DFT results

When the O-site N dopant in amorphous InGaZnO (In/Ga/Zn = 1/2/1) (at an O site originally bonded to Ga at 1.82 Å, Ga at 1.87 Å, In at 2.08 Å) is calculated with r²SCAN (remark: a learned potential made the glass; not checked against measurements, and a related check on crystals missed; the RPA puts such levels lower in energy; one site in one model; includes a lasting rearrangement of the glass), the E_CBM - E(+/-) is 0.79 eV.

When the Y-Y pair (Y_{Ti}–Y_{Ti}) in anatase TiO2 (charge -1, spin 1/2, about C1 symmetry, nucleus: Ti with 6 O at 1.80 to 2.25 Å, 2.25 Å from the atom with the most spin) is calculated with DD-PBE0 on HSE06 geometries, the isotropic part of the ⁴⁷Ti hyperfine tensor is 1.76 MHz, the ⁴⁷Ti anisotropic hyperfine coupling b (A∥ = a + 2b) is -0.07 MHz, the nuclear quadrupole coupling constant CQ of ⁴⁷Ti is -35.4 MHz and the ∫(ρ↑ − ρ↓) dV over the atom's Voronoi cell is -0.011 electrons.

When antipolar Pbca-Hf0.25Zr0.75O2 with 3.12% of the host cations replaced by strontium and 1.56% of the oxygen sites left vacant to compensate (stress-free, one quasi-random Zr24Hf7SrO63 cell) is calculated with GGA-PBEsol (remark: not checked against measurements), the energy above the polar orthorhombic phase (Pca2_1) is -11.9 meV per formula unit.

When an In-site vacancy near the interface of HfO2 atop In-terminated InAs(001) (0.2 Å into the InAs from interface 2, the lower cation-terminated (001) face of InAs against HfO2, at a site bonded to 2 As + 3 O) is calculated with HSE (remark: one site in one model; the carrier is trapped on other atoms nearby; the defect moves or rebonds away from this site; this method missed its lab check), the Fermi-contact term A_iso for In-115, atom of highest spin density, q = 0 is 2645.4 MHz.

When COOH adsorbed on Ir(111) precovered with 1.9 hfac per nm² (1.61 nm² cell, hfac: hexafluoroacetylacetonate) is calculated with optB88-vdW//rev-vdW-DF2 (remark: the same calculation in rev-vdW-DF2 missed its lab check on clean surfaces; the clean surface's cell may differ in width), the weakening of adsorption relative to the clean surface (positive if weaker) is 0.11 eV.

We ran LAK on r²SCAN geometries on an H atom (no metal; nearest O at 2.62 and 2.70 Å; H at 0.746 Å) at an O vacancy with two H 2.3 and 2.4 Å away (charge +1; as H2; the missing O was bonded to 3 Ga; the metals nearest to the vacant site are Ga at 1.7 Å, Ga at 2.6 Å, Ga at 2.8 Å, Ga at 2.9 Å and Ga at 3.4 Å) in amorphous oxide of Ga and Zn in the atomic ratio 5:1 (remark: a learned potential made the glass; this form is never the stable one in HSE06) and found that its spin-up minus spin-down s-electron count in the atomic PAW sphere is 0.004 electrons.

We ran PBEsol on HSE06 geometries on C on O's site next to interstitial H in HfO2 in Pca21 (charge 0, spin 1/2, on the O site with 3 Hf at a mean 2.10 Å, about C1 symmetry, nucleus: Hf with 6 O at 2.04 to 2.22 Å, 1 C at 2.29 Å and 1 H at 2.47 Å, 2.29 Å from the atom with the most spin) (remark: this charge is never the stable one; the electron may be partly the host's own) and found that its ∫(ρ↑ − ρ↓) dV over the atom's Voronoi cell is 0.066 electrons.

When interstitial H atom in the vicinity of the a-La2O3/a-SiO2 interface (2.4 Å into the amorphous SiO2 from interface 1, bonded to 1 O at charge +1, bonded to 1 Si at charge -1) is calculated with r²SCAN (remark: one site in one model; shallow levels aren't counted; includes a wider rearrangement of the stack), the stable charge state q at EF = EV (amorphous La2O3) is 1 e and the most stable charge state when EF lies at the CBM of a-La2O3 is -1 e.

When Hf on Sb's site in orthorhombic Sb2Se3 in Pnma (on the 4c site with 5 Se neighbours at a mean 2.84 Å, with the pure elements as reservoirs) is calculated with r²SCAN+rVV10 with HSE06 band edges (remark: not checked against measurements), the formation energy (EF = Eg/2) is -2.90 eV and the defect charge state q (EF at midgap) is 1 e.

We ran transition-state theory on r²SCAN+rVV10 on the ligand transfer F* + Zn(CH3)2 → CH3* + ZnF(CH3), which hands CH3 to a top Al atom (originally bonded to 2 O and 2 F) on amorphous Al2O3 with 7.2 F per nm² (1.11 nm² cell) (remark: this method missed its lab check on barriers; one patch of a glass that a learned potential made; the products lie above the transition state; the surface is metastable, as it has a lower form) and found that its log10 of the rate in s⁻¹ at which a free site reacts over the barrier with the gas at 1 Torr, 150 °C is 2.5, its log10 of the rate in s⁻¹ at which a free site reacts over the barrier with the gas at 1 Torr, 250 °C is 2.2, its log10 of the rate in s⁻¹ at which a free site reacts over the barrier with the gas at 1 Torr, 350 °C is 2.1, its log10 of the rate constant (s⁻¹) from the adsorbed state at 150 °C is 6.7, its log10 of the rate constant (s⁻¹) from the adsorbed state at 250 °C is 7.7 and its log10 of the rate constant (s⁻¹) from the adsorbed state at 350 °C is 8.4.

We ran r²SCAN on the hcp Ru Σ13 (31-40)[0001] symmetric tilt grain boundary containing Nb (most stable site, one solute atom per 0.83 nm²) and found that its shortest Nb–Ru interatomic distance involving the solute is 2.68 angstrom, its Bader charge of the Nb solute is 1.32 e and its Voronoi volume of the Nb solute is 16.4 Å³.

When the reaction Ni* + Hhfac(g) → Ni(hfac)* + 0.5 H2(g) at the added Ni atom (originally bonded to 3 Ni) on Ni(111) with one atom added on the surface (1.30 nm² cell) is calculated with RPBE//r²SCAN+rVV10 (remark: not checked against measurements), the ΔE_uptake of the ligand is 0.70 eV.